Calculated properties

According to harmonic transition-state theory on r²SCAN+rVV10//rev-vdW-DF2, the elementary step CH3CO* + * → CH3C* + O* on Ir(111) (remark: the same calculation in rev-vdW-DF2 missed its lab check on barriers) has a log10 of the forward rate constant in s⁻¹ at 200 °C of -3.4, a log10 of the forward rate constant in s⁻¹ at 300 °C of -0.6, a log10 of the forward rate constant in s⁻¹ at 400 °C of 1.3 and a log10 of the backward rate constant in site⁻¹ s⁻¹ at 300 °C and unit coverages of -2.4.
According to harmonic transition-state theory on RPBE//rev-vdW-DF2, splitting of surface-bound SiCl3OC(CH3)(CHC(CH3)(O)) into acac* and SiCl3* on the Co/Si-terminated (100) facet of CoSi (acac: acetylacetonate) (remark: a lower, chelated state may have been missed; only an estimate, as no saddle converged) has a log10 of the forward rate constant in s⁻¹ at 200 °C of 5.1, a log10 of the forward rate constant in s⁻¹ at 300 °C of 6.5 and a log10 of the forward rate constant in s⁻¹ at 400 °C of 7.6.